compound  space group  system  theory  result
RbLiCd₃O₄  Cm  -  DD-r²SCANH  theoretical band gap 2.88 eV
AlB₂P₃  P3m1  uniaxially strained by +1.5% along [0001]  HSEsol  theoretical minimum direct band gap 2.119 eV